BiSb3Se4Te2 (space group Cm), Cl substituting for Se (site 2 of 4), 1 in 12 by PET-OMat-S+D3(BJ) (machine-learned potential) => substitution energy -0.7 eV